Simulation summary

* VIr<sub>3</sub> (No. 194): r²SCAN lowest optical phonon at the zone centre (negative if imaginary) 85.11 cm⁻¹